{"formula": "monoclinic B4N3P", "sg": "No. 8", "xc": "DFT (PBEsol)", "cell volume per atom [Å³/atom]": 7}